Q: What does r²SCAN give for Y3Mg3PdAu2 in P-62m, #189?
A: The quadrupole coupling size (Au) is 207 MHz and the highest NQR line (Au) is 104 MHz.

Q: What does r2SCAN with HSE06 band edges give for interstitial Ge in CaGeO3 wollastonite in P-1, #2 (in the growth regime where the defect forms most readily) (remark: further charges may be stable)?
A: The formation energy with Fermi level at valence band top (charge +1) is -0.09 eV.